Simulation summary

HSE06 predicts that CdInSbTe in R3m has a magnetic moment of 0.00 μB per atom.

PBEsol gives TlSc4Se3 in P63/mmc a magnetic moment of 0.00 μB per atom.

HSEsol gives Ba2H2O in Ibam a magnetic moment of 0.00 μB per atom.

r2SCAN gives hafnium lead carbide MAX phase a magnetic moment of 0.00 μB per atom.

r2SCAN predicts that TaNbO4 in I41/a has a magnetic moment of 0.00 μB per atom.

r2SCAN predicts that In6S7 in P21/m has a magnetic moment of 0.00 μB per atom.

r2SCAN predicts that ZnInAlS4 in I-4 has a magnetic moment of 0.00 μB per atom.

r2SCAN+rVV10 predicts that Y4CuTe8 in Pc has a magnetic moment of 0.00 μB per atom.

r2SCANh gives BaSnGe3O9 in P-6c2 a magnetic moment of 0.00 μB per atom.

r2SCAN+rVV10 gives Ag2HgSiS4 in Pmn21 a magnetic moment of 0.00 μB per atom.

HSE06 predicts that Nd2PbO in I-42d (remark: 4f moments left out) has a magnetic moment of 0.00 μB per atom.

PBEsol gives SrLa3Te4 in Cmmm a magnetic moment of 0.00 μB per atom.

r2SCAN predicts that Bi6GaO12 in R-3 (remark: the magnetic order is undecided) has a magnetic moment of 0.09 μB per atom.

r2SCAN+U gives ZnCrF5 in C2/c a magnetic moment of 0.00 μB per atom.

r2SCAN predicts that Re12Os17 in I-43m has a magnetic moment of 0.00 μB per atom.

r2SCAN predicts that Cd2ZnTe3 in Cc has a magnetic moment of 0.00 μB per atom.

r2SCAN predicts that CaMgF4 in P21/c has a magnetic moment of 0.00 μB per atom.

r2SCAN predicts that Cr2SiO5 in I41/amd has a magnetic moment of 0.00 μB per atom.

r2SCAN gives Ca3Ni3Al in Cmcm a magnetic moment of 0.00 μB per atom.

HSE06 gives Cu2CdGeTeS3 in C2 a magnetic moment of 0.00 μB per atom.

rev-vdW-DF2 gives 2H-niobium ditelluride a magnetic moment of 0.00 μB per atom.

r2SCAN gives Hf3PtC in Cmcm a magnetic moment of 0.00 μB per atom.

r2SCAN+rVV10 gives Ag3BiSe4 in C2/m a magnetic moment of 0.00 μB per atom.

r2SCAN+rVV10 predicts that Nd2RuAl3 in P63/mmc (remark: 4f moments left out) has a magnetic moment of 0.00 μB per atom.